DFT results

La3MnRu5Sb6 in Cmm2, close pair / optPBE-vdW (remark: doubtful: it includes the strain energy of another functional's geometry) / interaction energy of the pair (negative for attraction) 0.035 eV
HfIn7Bi8 intermetallic in Imm2, middle pair / PBEsol (remark: doubtful) / interaction energy of the pair (negative for attraction) -0.106 eV
Hf3Nb6Al5Hg intermetallic in Cmmm, dopants close together / HSEsol (remark: doubtful: it includes the strain energy of another functional's geometry) / interaction energy of the pair (negative for attraction) -0.021 eV
Mo3ScCo8 intermetallic in C2, far configuration / MACE-MPA-0 (machine-learned potential) / interaction energy of the pair (negative for attraction) -0.241 eV
Fe25Ir2 intermetallic in R3m, far configuration / PET-OMat-S (machine-learned potential) / interaction energy of the pair (negative for attraction) -0.028 eV
Y6Sc6ON11 in P-1, close pair / HSE06 (remark: doubtful: it includes the strain energy of another functional's geometry) / interaction energy of the pair (negative for attraction) 0.309 eV
Zn12Hg3S3As2Se10 in Cm, dopants close together / r2SCAN (remark: doubtful) / interaction energy of the pair (negative for attraction) -0.224 eV
Y9Cu2Pd22Au3 intermetallic in P1, dopants close together / MACE-MPA-0 (machine-learned potential) / interaction energy of the pair (negative for attraction) 0.154 eV
TaMo11Ir4 intermetallic in P1, far configuration / HSE06 (remark: doubtful: it includes the strain energy of another functional's geometry) / interaction energy of the pair (negative for attraction) 0.098 eV
Ge7SbSSe6Te in P1, close pair / PET-OMAD-S (machine-learned potential) (remark: doubtful: it includes the strain energy of another functional's geometry) / interaction energy of the pair (negative for attraction) 0.474 eV
Hf6Ta4Ga5Ge (hafnium tantalum gallium germanide) in C2, middle pair / PET-OMat-S (machine-learned potential) / interaction energy of the pair (negative for attraction) 0.016 eV
Mg25Mn2Se27 (magnesium manganese selenide) in I-4m2, middle pair / MACE-MPA-0 (machine-learned potential) / interaction energy of the pair (negative for attraction) 0.006 eV
Hg2Ag4Ge2PS7 in Imm2, dopants close together / OFR2 (remark: doubtful: it includes the strain energy of another functional's geometry) / interaction energy of the pair (negative for attraction) 0.129 eV
Cr15Sb (chromium antimonide) in I41/amd, far configuration / PET-OMat-S (machine-learned potential) (remark: doubtful: the cell, or its vacuum, may be too small for this result) / interaction energy of the pair (negative for attraction) -0.033 eV
Al7GeC4O4 in Cm, dopants close together / HSE06 (remark: doubtful: it includes the strain energy of another functional's geometry) / interaction energy of the pair (negative for attraction) -0.994 eV
HfW2MoSi7As in Amm2, middle pair / HSE06 (remark: doubtful: it includes the strain energy of another functional's geometry) / interaction energy of the pair (negative for attraction) 0.067 eV
Ga13Pb2Al10N25 (gallium lead aluminum nitride) in P1, far configuration / PET-OMat-S (machine-learned potential) / interaction energy of the pair (negative for attraction) 0.661 eV
Hf4Zn5GaAl6 intermetallic in Cm, far configuration / optB88-vdW (remark: doubtful: it includes the strain energy of another functional's geometry) / interaction energy of the pair (negative for attraction) 0.028 eV
Ta5CdS12 (tantalum cadmium sulfide) in P3, far configuration / MACE-MPA-0 (machine-learned potential) (remark: doubtful: it includes the strain energy of another functional's geometry) / interaction energy of the pair (negative for attraction) -0.232 eV
NbNi17 intermetallic in P-6m2, far configuration / r2SCAN (remark: doubtful: it includes the strain energy of another functional's geometry) / interaction energy of the pair (negative for attraction) -0.369 eV
LuCd8S9 in R3m, far pair / vdW-DF (remark: doubtful: it includes the strain energy of another functional's geometry) / interaction energy of the pair (negative for attraction) 0.310 eV
Sn2Si6C2Ge5P in Cm, middle pair / AM05 (remark: doubtful: it includes the strain energy of another functional's geometry) / interaction energy of the pair (negative for attraction) 0.000 eV
Ge14Sb2Se19 in P1, middle pair / HISS (remark: doubtful: it includes the strain energy of another functional's geometry) / interaction energy of the pair (negative for attraction) 0.442 eV
La3Zn8GaIn3 intermetallic in P1, dopants close together / SOGGA (remark: doubtful: it includes the strain energy of another functional's geometry) / interaction energy of the pair (negative for attraction) 0.066 eV
Pd3Pt3S11Cl in C2/m, middle pair / rVV10 / interaction energy of the pair (negative for attraction) 0.306 eV
Cu2As2ClF9 in P1, dopants close together / LDA (remark: not the ground state; doubtful: it includes the strain energy of another functional's geometry) / interaction energy of the pair (negative for attraction) 0.066 eV
Al7In4GeP12 in P1, dopants close together / MACE-MPA-0+D3(BJ) (machine-learned potential) / interaction energy of the pair (negative for attraction) 0.188 eV
LuY7AsP3Te4 in C2/m, far configuration / PBEsol (remark: doubtful: the cell, or its vacuum, may be too small for this result) / interaction energy of the pair (negative for attraction) 0.018 eV
Ta4PdIr11 intermetallic in Ama2, far configuration / r2SCAN (remark: doubtful) / interaction energy of the pair (negative for attraction) 0.025 eV
Mg4NiB15 (magnesium nickel boride) in Cm, middle pair / PBEsol (remark: doubtful) / interaction energy of the pair (negative for attraction) -0.444 eV
PbMg5Ge6O18 in P1, dopants close together / Hartree-Fock (remark: doubtful: it includes the strain energy of another functional's geometry) / interaction energy of the pair (negative for attraction) -2.168 eV
Ga6In6PN9As2 in Pm, dopants close together / PBEsol / interaction energy of the pair (negative for attraction) -0.101 eV